First-principles data

crystal & space group & system & method & remark & workfunction [eV] \\
\hline
rhombohedral GeSb$_2$Te$_4$ (GST124) & #160 & sheet, 2 layers & rev-vdW-DF2 & doubtful & 4.40 \\